DFT results

Formula & Space group & Method & v$_t$ (polycrystal) [km s⁻¹] & θ$_D$ from the mean sound velocity [K] \\
\hline
Mg$_6$SSe$_5$ & C2/m & GGA-PBEsol & 3.374 & 411.2 \\